compound & space group & system & functional & remark & result \\
\hline
molybdenum phosphide & P-6m2 & interstitial Zn diffusion & DFT (r2SCAN) & not checked against measurements & barrier to long-range 3D migration 1.70 eV; highest saddle-point energy along the Zn diffusion path relative to bulk Zn 6.17 eV \\
the product complex of the gas-phase protolysis Ti(N(CH3)2)2Cl2 + HCOOH → Ti(N(CH3)2)(HCOO)Cl2 + HN(CH3)2 & - & singlet & PW6B95-D3(BJ)//ωB97X-D3(BJ) & not checked against measurements & 298 K enthalpy referenced to the isolated reactants -121.8 kJ/mol \\
monoclinic ZrO2 & P21/c & Ti on Zr's site, net spin 1 μB at charge -1 and 2 μB at charge -2 & hybrid DFT (HSE06) & such energies were too low in their lab check & vertical optical ionization energy, electron to the conduction band, initial charge state -2 1.02 eV \\
wurtzite Al₀.₇₅Sc₀.₂₅N co-doped with Mg (4.17% of cation sites) and Si (4.17% of cation sites) & - & zero stress, one Al₃₂Sc₁₂Si₂Mg₂N₄₈ special quasirandom structure (SQS) & HSE06 on r2SCAN+rVV10 geometries & this method missed its lab check & computed energy band gap (counting any defect levels) 4.42 eV \\
amorphous indium zinc oxide with an atomic In:Zn ratio of 1:2 & - & In atom (with a share of the trapped electrons; neighbours O at 2.07, 2.12, 2.21 and 2.25 Å; nearest metal Zn at 2.87 Å; 2.32 Å from the defect) at an O vacancy holding one H (charge -1; as H on metal; the missing O was bonded to 3 In and 1 Zn; nearest metals In at 2.2 Å, In at 2.2 Å, Zn at 2.3 Å, In at 2.3 Å and In at 3.1 Å) & LAK on r2SCAN geometries & such values missed their lab check, which had only other elements; a learned potential made the glass; it may ionize in a larger cell; metals trap two of the electrons, and in HSE06 such forms are almost never as stable as charge +1 & C_Q(¹¹⁵In) -198 MHz; quadrupole asymmetry parameter η 0.67 \\
Sr-doped monoclinic ZrO₂ (P21/c) with 3.12% of cation sites doped, charge-compensating O vacancies on 1.56% of O sites and uncompensated O vacancies on a further 3.12% & - & zero stress, one Zr₃₁SrO₆₁ special quasirandom structure (SQS) & DFT (r2SCAN) & not checked against measurements & relative energy with respect to the ferroelectric Pca2_1 phase -28.8 meV per formula unit \\
loss of one H atom from adsorbed SiH(CH₃)₃ to the Ru(0001) surface, leaving Si(CH₃)₃* and H*, at a CH₃ precoverage of 5.9 per nm² & - & periodic surface cell of 1.02 square nanometres & r2SCAN+rVV10//rev-vdW-DF2 & the same calculation in rev-vdW-DF2 missed its lab check on clean surfaces' barriers; any barrier to entering the layer is left out & apparent activation barrier, referenced to the gas-phase reactant -0.39 eV \\
silanol-terminated SiO₂ (α-cristobalite, (101) face) with 4.9 single ≡Si–OH sites per nm² & - & N atom (in C9H17N2Zr; bonded to 2 C and Zr; accepting an H bond from O; one of 2 alike) of the adsorbed product of the step O-H* + ZrCp(NMe2)3 → O-Zr(C5H5)(NMe2)2* + HNMe2, surface concentration Γ = 0.61 nm⁻² & PBEsol ΔSCF on r2SCAN+rVV10 geometries & not checked against measurements; the product may have lower forms & shift in N 1s binding energy from N bonded to 2 C and Zr in gas-phase ZrCp(NMe2)3 (mean over 3 atoms) 0.65 eV \\
amorphous indium gallium zinc oxide with an atomic ratio of In:Ga:Zn = 3:1:1 & - & O atom (bonded to 3 In and 1 Zn; 2.70 Å from the defect) at an O vacancy (charge 0; the missing O was bonded to 3 In; nearest metals In at 1.7 Å, In at 1.9 Å, In at 2.0 Å, In at 3.6 Å and Zn at 3.7 Å) & DFT (r2SCAN) & such values missed their lab check; a learned potential made the glass & ¹⁷O quadrupolar coupling constant C_Q 4.16 MHz; quadrupole asymmetry parameter η 0.21 \\
hexagonal gallium nitride & - & complex of the Ga vacancy and a Sn-for-Ga substitution, charge +1, spin 3/2, about Cs symmetry, nucleus: Ga with 4 N at 1.93 to 1.94 Å, 1.94 Å from the atom with the most spin, mean of 2 alike & PBEsol on HSE06 geometries & the ground state is unsure & ⁶⁹Ga quadrupole coupling constant 7.62 MHz; spin density integrated over the atom's Voronoi cell 0.002 electrons \\
bare rutile GeO2(110) & - & ordered monolayer of the thiol C8H18S (R-SH → RS* + H*, R = octyl, H* on a surface anion), 3.74 molecules per nm², 2 per cell & optB88-vdW on rev-vdW-DF2 geometries & this kind of calculation missed its lab check; sensitive to the slab's thickness; such changes were mostly too negative & WF shift vs. uncoated substrate (flat-band vacuum-level step) -1.83 eV \\
the reaction CH3CH2I* → CH3CHI* + H* on Rh(111) precovered with 9.9 F per nm² & - & 1.01 nm² cell & harmonic transition-state theory on RPBE//rev-vdW-DF2 & an adsorbed state may be short-lived & log10(k_rev/s⁻¹) at 300 °C, per site at unit coverages 9.5 \\